Simulation summary

When a C–W defect pair (C$_{O}$–W$_{Hf}$) in monoclinic HfO$_2$ (charge -2, spin 1, on the O site with 4 Hf at a mean 2.20 Å, about C1 symmetry, nucleus: Hf with 6 O at 2.08 to 2.27 Å and 1 C at 2.16 Å, 3.26 Å from the atom with the most spin) is calculated with PBEsol on HSE06 geometries (remark: hardly checked against measurements for such a metal; the isotropic part lacks core polarization), the isotropic ¹⁷⁷Hf hyperfine coupling a is 22.7 MHz and the axial ¹⁷⁷Hf hyperfine coupling b (A∥ = a + 2b) is -0.64 MHz.